[PBE] Ge2C in P3m1: volumetric mass density = 5.753 g cm⁻³, ⟨dNN⟩ = 2.190 Å, lattice constant a = 3.036 Å, c = 22.75 Å, mean distance between the carbon site and the 4 closest atoms = 1.904 Å